First-principles data

optB86b-vdW predicts that tetragonal zircon bismuth orthovanadate (I41/amd) has a theoretical max. energy gap near EF of 2.550 eV and a theoretical energy separation between the highest filled and lowest empty states of 2.550 eV.

PBEsol gives the Ca4Pd2N (100) surface (I4/mmm) (11.7 Å slab) (remark: doubtful: the k-mesh, or the interpolation on it, may be too coarse) a DOS within ~0.2 eV of EF of 0.436 states/eV per atom.